According to r2SCAN ΔSCF on r2SCAN+rVV10 geometries, a Ga atom (bonded to 3 Cl, and to O of the surface) of intact adsorbed GaCl3 on amorphous HfO₂ with 6.7 OH groups/nm² (surface concentration Γ = 0.84 nm⁻²) (remark: its lab check passed, but had no case like this; one small patch, and a learned potential made the glass; its calibration, in a metal, may not carry over; a bond of the surface opens) has a core-level Ga 2p3/2 binding energy (from the vacuum level of the adsorbate-free surface, calibrated to one measured line) of 1123.14 eV.
According to PBEsol ΔSCF on r2SCAN+rVV10 geometries, a Ga atom (bonded to Cl, and to Ti of the surface) of intact adsorbed GaCl3 on bare, unpassivated (100) TiN (surface concentration Γ = 0.86 nm⁻²) (remark: its lab check passed, but had no case like this; partly dissociated, with a bond stretched by over 18%; its calibration, in a metal, may not carry over; at best metastable, as a reacted form is lower) has a core-level Ga 2p3/2 binding energy (from the Fermi level, calibrated to one measured line) of 1117.18 eV.
According to PBEsol ΔSCF on r2SCAN+rVV10 geometries, a surface Ga atom (bonded to 3 O, and to F of the adsorbate; 0.1 Å below the adsorbate-free surface's top heavy atom) beside reacted SiF4 (split into F3Si (on Ga and O) and F (on Ga)) on bare (010) β-Ga₂O₃ (surface concentration Γ = 0.73 nm⁻²) (remark: its lab check passed, but had no case like this; the surface is metastable, as it has a lower form; its calibration, in a metal, may not carry over; other products may be lower) has a core-level Ga 2p3/2 binding energy (from the vacuum level of the adsorbate-free surface, calibrated to one measured line) of 1123.08 eV.
At the r2SCAN ΔSCF on r2SCAN+rVV10 geometries level, a Ga atom (in C12H31GaN3; bonded to 3 N, and to O of the surface) of reacted Ga(NEt2)3 (turned into C12H31GaN3 (with H from the slab, on O)) on α-cristobalite SiO2(101) with 4.9 single silanols per nm² (coverage 0.61 per nm²) (remark: its lab check passed, but had no case like this; its calibration, in a metal, may not carry over; other products may be lower) shows a core-level Ga 2p3/2 binding energy (from the vacuum level of the adsorbate-free surface, calibrated to one measured line) of 1122.92 eV.
At the PBEsol ΔSCF on r2SCAN+rVV10 geometries level, a surface Ga atom (bonded to 3 N, and to O of the adsorbate; 0.1 Å below the adsorbate-free surface's top heavy atom; one of 5 alike) beside reacted W(CO)6 (split into C6O5W (on Ga and N) and O (on Ga)) on bare, unpassivated (101̄0) GaN (surface concentration Γ = 1.01 nm⁻²) (remark: its lab check passed, but had no case like this; its calibration, in a metal, may not carry over; other products may be lower) shows a core-level Ga 2p3/2 binding energy (from the vacuum level of the adsorbate-free surface, calibrated to one measured line) of 1121.96 eV.
At the PBEsol ΔSCF on r2SCAN+rVV10 geometries level, a surface Ga atom (bonded to 3 As, and to C of the adsorbate; 0.2 Å below the adsorbate-free surface's top heavy atom) beside reacted GaMe3 (split into C2H6Ga (on As) and CH3 (on Ga)) on bare In0.5Ga0.5As(110) (coverage 0.69 per nm²) (remark: its lab check passed, but had no case like this; the alloy is an ordered stand-in; its calibration, in a metal, may not carry over; other products may be lower) shows a core-level Ga 2p3/2 binding energy (from the vacuum level of the adsorbate-free surface, calibrated to one measured line) of 1121.24 eV.
At the PBEsol ΔSCF on r2SCAN+rVV10 geometries level, a surface Ga atom (bonded to 2 As, and to 2 O of the adsorbate; 0.3 Å below the adsorbate-free surface's top heavy atom) beside intact adsorbed RuO4 on bare, unpassivated (110) GaAs (surface concentration Γ = 0.74 nm⁻²) (remark: its lab check passed, but had no case like this; partly dissociated, with a bond stretched by over 18%; its calibration, in a metal, may not carry over; a bond of the surface opens) shows a core-level Ga 2p3/2 binding energy (from the vacuum level of the adsorbate-free surface, calibrated to one measured line) of 1121.59 eV.
At the RPBE ΔSCF on r2SCAN+rVV10 geometries level, a Ga atom (bonded to 3 Cl, and to Co of the surface) of intact adsorbed GaCl3 on bare CoSi2(111), ending in a Si-Co-Si trilayer (coverage 0.91 per nm²) (remark: its lab check passed, but had no case like this; partly dissociated, with a bond stretched by over 18%; its calibration, in a metal, may not carry over; at best metastable, as a reacted form is lower) shows a core-level Ga 2p3/2 binding energy (from the Fermi level, calibrated to one measured line) of 1117.35 eV.
At the PBEsol ΔSCF on r2SCAN+rVV10 geometries level, a surface Ga atom (bonded to 3 O, and to O of the adsorbate; 0.9 Å below the adsorbate-free surface's top heavy atom) beside the adsorbed product of the step O-H* + O-AlMe(OiPr)* → (O)2Al(OiPr)* + CH4 (earlier: AlMe2(OiPr) monomer binds at O-H and loses Me as CH4) on amorphous InGaZnO₄ with 6.9 OH groups/nm² (surface concentration Γ = 0.86 nm⁻²) (remark: its lab check passed, but had no case like this; one small patch, and a learned potential made the glass; the surface is metastable, as it has a lower form; its calibration, in a metal, may not carry over; the product may have lower forms) shows a core-level Ga 2p3/2 binding energy (from the vacuum level of the adsorbate-free surface, calibrated to one measured line) of 1122.52 eV.
At the RPBE ΔSCF on r2SCAN+rVV10 geometries level, a Ga atom (in C2H5Ga; bonded to C, and to 3 Ir of the surface) of reacted GaEt3 (split into C2H5Ga (on Ir) and 2 × C2H5 (on Ir)) on bare Ir(111) (coverage 0.98 per nm²) (remark: its lab check passed, but had no case like this; its calibration, in a metal, may not carry over; other products may be lower) shows a core-level Ga 2p3/2 binding energy (from the Fermi level, calibrated to one measured line) of 1116.09 eV.